Q: What does r2SCAN meta-GGA give for ThCdK$_{2}$S$_{4}$ (space group P2/m)?
A: The electron effective mass is 0.74 m_e.

Task: estimate the SevenNet-0 (machine-learned potential) result for GaRh$_{2}$BaAs (space group I4mm) (+1% equibiaxial strain in (100)) (remark: without LO-TO splitting).
Answer: highest zone-center phonon 224 cm-1

Q: What does PET-OMat-S (machine-learned potential) give for Mn2B (space group I4/mcm) (at 8 GPa) (remark: without LO-TO splitting)?
A: The highest zone-center phonon is 639 cm-1.

Q: What does SCAN give for TlNa$_{2}$KBr$_{3}$Cl (space group Pm)?
A: The electron effective mass is 0.75 m_e.

Task: estimate the r2SCAN meta-GGA result for HfAg$_{2}$Cs$_{2}$SeS$_{3}$ (space group P1).
Answer: electron effective mass 0.37 m_e

Q: What does HSE06 hybrid DFT give for Zr$_{3}$Sc (space group P4/mmm) (cell parameters taken from YZr$_{3}$) (remark: without LO-TO splitting)?
A: The highest zone-center phonon is 155 cm-1.

Q: What does PET-OMat-S (machine-learned potential) give for Al$_{3}$Ga$_{3}$Sb$_{4}$As$_{2}$ (space group P3m1)?
A: The shear modulus (Hill average) is 30.81 GPa, the Young's modulus (Hill average) is 76.87 GPa, the elastic constant C11 is 96.74 GPa, the elastic constant C12 is 30.80 GPa, the elastic constant C13 is 23.87 GPa and the elastic constant C33 is 106.3 GPa.

Task: estimate the DFT (PBEsol) result for Sn$_{2}$Au$_{2}$LaSr (space group C2/m).
Answer: calculated band gap 0.00 eV

Task: estimate the DFT (PBEsol) result for AuLi$_{4}$Br$_{5}$ (space group R3m).
Answer: formation energy -1.29 eV/atom

Q: What does DFT-LDA give for Mg$_{2}$GeSiN$_{4}$ (space group I$\bar{4}$) (remark: doubtful)?
A: The hole mass (harmonic mean over directions) is 1.498 m_e.

Q: What does MACE-MPA-0 (machine-learned potential) give for SnSr$_{4}$Te$_{5}$ (space group I4/mmm)?
A: The elastic constant C44 is 13.55 GPa, the Poisson's ratio (Hill average) is 0.257, the longitudinal speed of sound in a polycrystal is 3.600 km/s, the transverse speed of sound in a polycrystal is 2.058 km/s and the elastic Debye temperature is 204.3 K.

Task: estimate the rVV10 result for zirconium triselenide (space group P2$_{1}$/m) (uniaxial [010] strain of +2%, laterally clamped).
Answer: energy relative to the unstrained cell 3.504 meV/atom and uniaxial stress, positive in tension 2.226 GPa

Q: What does HSE06+D3 give for GaRhBr$_{6}$ (space group C2) (remark: without LO-TO splitting)?
A: The highest zone-center phonon is 272 cm-1.

Q: What does MACE-MPA-0 (machine-learned potential) give for Al$_{5}$Rh$_{3}$Ir$_{2}$ (space group P4/mmm)?
A: The volume is 13.6 Å³/atom.

Task: estimate the r2SCAN+rVV10 result for LaYS2 (space group P4/mmm).
Answer: density of states within about 0.2 eV of the Fermi level 0.522 states/eV per atom and mean Fermi velocity 7.113 10⁵ m/s

Task: estimate the r2SCAN+D3(BJ) result for AlSbSe$_{3}$ (space group C2/m).
Answer: volume 28.1 Å³/atom